Simulation summary

Q: What does r²SCAN+rVV10 give for a P atom (bonded to 3 H, and to Si of the surface) of intact adsorbed PH3 on clean (100) surface of silicon with p(2×2) ordering of buckled dimers (areal coverage of 0.85 per square nanometer)?
A: The P–H bond length is 1.41 Å, the length of the P-Si bond to the substrate is 2.29 Å and the vertical distance above the highest heavy atom of the adsorbate-free surface is 1.5 Å.

Q: What does r²SCAN+rVV10 give for a P atom (bonded to 3 H, and to Rh of the surface) of intact adsorbed PH3 on bare Rh(111) (coverage 1.01 per nm²) (remark: at best metastable, as a reacted form is lower)?
A: The P–H bond length is 1.41 Å, the length of the P-Rh bond to the substrate is 2.19 Å and the vertical distance above the highest heavy atom of the adsorbate-free surface is 2.4 Å.

Task: estimate the r²SCAN+rVV10 result for a surface P atom (bonded to H and 3 In; 0.4 Å below the adsorbate-free surface's top heavy atom) beside reacted HBr (split into Br (on In) and H (on P)) on clean InP(110) surface (areal coverage of 0.68 per square nanometer) (remark: other products may be lower).
Answer: P–H bond length 1.42 Å, minimum P–In bond length 2.56 Å and maximum P–In bond length 2.61 Å

Task: estimate the r²SCAN+rVV10 result for a P atom (bonded to 3 H, and to Ta of the surface) of intact adsorbed PH3 on adsorbate-free cubic-phase TaN(100) with structural distortion (areal coverage of 0.65 per square nanometer) (remark: the thin slab distorts; the surface is metastable, as it has a lower form).
Answer: P–H bond length 1.41 Å, length of the P-Ta bond to the substrate 2.58 Å and vertical distance above the highest heavy atom of the adsorbate-free surface 1.9 Å

Q: What does r²SCAN+rVV10 give for a P atom (bonded to 3 H, and to Al of the surface) of intact adsorbed PH3 on clean α-Al2O3(0001) (areal coverage of 0.73 per square nanometer)?
A: The P–H bond length is 1.41 Å, the length of the P-Al bond to the substrate is 2.47 Å and the vertical distance above the highest heavy atom of the adsorbate-free surface is 2.7 Å.

Task: estimate the r²SCAN+rVV10 result for a P atom (bonded to 3 H, and to Ru of the surface) of intact adsorbed PH3 on bare Ru(0001) surface (areal coverage of 0.99 per square nanometer) (remark: at best metastable, as a reacted form is lower).
Answer: P–H bond length 1.41 Å, length of the P-Ru bond to the substrate 2.28 Å and vertical distance above the highest heavy atom of the adsorbate-free surface 2.4 Å

Q: What does RPBE at r²SCAN's lattice give for the P-H pair (P(Si)–H(i)) in α-quartz silica (P3_221, No. 154) (charge state 0, C1 symmetry)?
A: The phosphorus–hydrogen bond distance in the defect center is 1.406 Å.